DFT results

compound; method; remark; hopping diffusion barrier in the easiest direction [eV]; barrier for exchange with a surface atom [eV]
isolated Al adatom on Ag(111) under 3% biaxial compressive strain; RPBE; not checked against measurements; 0.044; 0.379